Computed values

At the r2SCAN meta-GGA level, the (O<sub>i</sub>–C<sub>Al</sub>) defect complex in α-aluminium oxide (defect charge +2, C1 point symmetry) shows a ⟨d(C–O)⟩ over 3 O neighbors of the defect C of 1.388 Å, a bond length r(O–O) in the defect center of 1.426 Å and a total spin moment m<sub>spin</sub> of 1 μ_B.
At the r2SCAN+rVV10 level, interstitial C in 2H-MoSe2 [P63/mmc] (remark: this charge state isn't settled) shows a Bader charge on C for defect charge state q = -2 of -1.07 e.
According to transition-state theory on HSE06-D3(BJ)//r2SCAN+rVV10, the reaction O-AlEt2* + H2O → O-AlEt(OH)* + C2H6 (co-reactant's ligand exchange; following O-H* + AlEt3 → O-AlEt2* + C2H6; the grafted Al is bonded to one O and one OH of the surface) on amorphous InGaZnO<sub>4</sub> with 6.9 OH/nm² (1.16 nm² slab cell) (remark: r2SCAN+rVV10 missed its lab check on barriers; one patch of a glass that a learned potential made; the reference surface relaxed to a lower form) has a log10 of the reaction rate per free site in s⁻¹ from the gas at 1 Torr and 100 °C of -0.4, a log10 of the reaction rate per free site in s⁻¹ from the gas at 1 Torr and 200 °C of -0.1, a log10 of the reaction rate per free site in s⁻¹ from the gas at 1 Torr and 300 °C of 0.2, a log10 of the reaction rate per free site in s⁻¹ from the gas at 1 Torr and 400 °C of 0.3, a log10[k(100 °C)/s⁻¹], starting from the adsorbed state of 2.2 and a log10[k(200 °C)/s⁻¹], starting from the adsorbed state of 4.3.
According to RPBE//rev-vdW-DF2, SiICH2CHCH2 adsorbed on Si-terminated NiSi2(111) (remark: the same calculation in rev-vdW-DF2 missed its lab check) has a ΔE<sub>f</sub> [CH<sub>4</sub>(g)/SiH<sub>4</sub>(g)/HI(g)/H<sub>2</sub>(g) reference] of 2.31 eV.
According to PBEsol (partly with r2SCAN force constants) + T-matrix and Boltzmann transport, a substitutional bromine impurity at the arsenic site in zinc-blende gallium arsenide (charge +2, no free-carrier scattering, 1e20 defects/cm³, 300 K, relaxation-time approximation) (remark: the same calculation in r2SCAN missed its lab check on dopants that give free carriers; the defect's scattering is probably a little low) has a vibrational frequency below which modes carry 50% of the phonon heat flux of 1.2 THz and a phonon mean free path at 50% cumulative thermal conductivity of 220 nm.
At the r2SCAN+rVV10 level, a full inhibitor layer of hexafluoroacetylacetone (enol) (bound by Hhfac + OH* → C5HO2F6* + H2O) on amorphous SiO<sub>2</sub> with 4.1 OH/nm² (1.45 nm² surface unit cell, packing density 2.8 molecules/nm²) (remark: one patch of a glass that a learned potential made; the full layer is unfavourable at 200 °C and 100 Pa; the slab has a lower form; this layer may not form) shows a largest pinhole diameter after desorption of the least strongly bound molecule of 3.8 Å, a vdW surface coverage fraction of 0.89, a widest opening diameter of 2.5 Å and a ⟨z<sub>top</sub>⟩ of the adsorbed molecules relative to the surface of 4.3 Å.
At the ωB97M-V//ωB97X-D3(BJ) level, the gas-phase dissociation In(vinyl)2 → In(vinyl) + C2H3 (remark: not checked against measurements) shows a BDE(0 K) of 1.41 eV.
According to RPBE//rev-vdW-DF2, CH3Cl adsorbed on N-terminated ε-TaN(10-11) (remark: the same calculation in rev-vdW-DF2 missed its lab check on binding energies) has a Gibbs free energy change on adsorption (harmonic) at 200 °C and 10 Pa of 0.66 eV, a Gibbs free energy change on adsorption (harmonic) at 300 °C and 10 Pa of 0.88 eV and a Gibbs free energy change on adsorption (harmonic) at 400 °C and 10 Pa of 1.10 eV.
At the harmonic transition-state theory on rev-vdW-DF2 level, Al–Cl bond scission of AlCl* to Al* + Cl* over Ir(111) (remark: this method missed its lab check on barriers) shows a 200 °C forward rate constant, log10(k/s⁻¹) of -1.1, a 300 °C forward rate constant, log10(k/s⁻¹) of 1.2, a 400 °C forward rate constant, log10(k/s⁻¹) of 2.9, a log10 of the reverse rate coefficient in s⁻¹ per surface site at 300 °C, for unit coverages of the reacting species of 10.5 and a log10 of the reactive uptake coefficient per gas-surface collision at T = 300 °C of 0.0.
At the ωB97X-D3(BJ) level, gaseous As(SH)3⁻ (doublet, anion of: tris(sulfanyl)arsine) shows a charge on the As atom from Hirshfeld population analysis (HPA) of 0.01 e, a least positive Hirshfeld charge on one sulfanyl ligand of -0.46 e, a most positive Hirshfeld charge on one sulfanyl ligand of -0.16 e, a Hirshfeld spin population ρ<sub>spin</sub>(As) of 0.73, a lowest Hirshfeld spin population on one sulfanyl ligand of 0.07 and a highest Hirshfeld spin population on one sulfanyl ligand of 0.11.
According to B2GP-PLYP-D3(BJ)//ωB97X-D3(BJ), the gas-phase dissociation CF3Cl → CF3 + Cl (remark: not checked against measurements) has a BDE(0 K) of 3.55 eV.
At the ωB97M-V without VV10//ωB97X-D3(BJ) level, gaseous HfCl3(OMe) (name: trichloro(methoxo)hafnium) (remark: not checked against measurements) shows an average static electronic dipole polarizability of 14.6 Å³.